Q: What does r2SCAN+rVV10 with HSE06 band edges give for Pna21 BeSiN2(100) on P42/mnm SnO2(101)?
A: The valence offset (film less substrate) is 0.748 eV and the conduction offset (film less substrate) is 4.40 eV.